First-principles data

formula, symmetry, theory, total magnetic moment per atom [μB per atom]
Ba2CdNpS5, Cmc21, r2SCAN+rVV10, 0.33
NbSnTi6, "Amm2, no. 38", r²SCAN, 0.00